Simulation summary

U2Ni3Al (P63/mmc) was studied in v2-sregTM, where its net magnetic moment μ equals 0.50 μB per atom.
Within r²SCAN+rVV10, Sr3Fe2O4F2 (I4/mmm) is found to have a cell volume per atom of 13.7 Å^3/atom.